Computed values

1. gas-phase dissociative ionization e⁻ + SiMe3(hfac) → SiMe2(hfac) + CH3⁺ + 2 e⁻, hfac: hexafluoroacetylacetonato: B2GP-PLYP-D3(BJ)//ωB97X-D3(BJ) (remark: not checked against measurements) 0 K thermochemical threshold energy 11.29 eV
2. β-Ga2O3 in C2/m, S on O's site next to a vacancy of Ga, charge 0, spin 1/2, on the Ga site with 4 O at a mean 1.84 Å and the O site with 3 Ga at a mean 1.87 Å, about C1 symmetry, nucleus: S with 1 O at 1.60 Å and 1 Ga at 2.30 Å, part of the defect and with the most spin: PBEsol on HSE06 geometries (remark: a lower, rearranged state exists; the isotropic part lacks core polarization) isotropic ³³S hyperfine constant 105 MHz, anisotropic ³³S hyperfine parameter b (A∥ = a + 2b) 54.5 MHz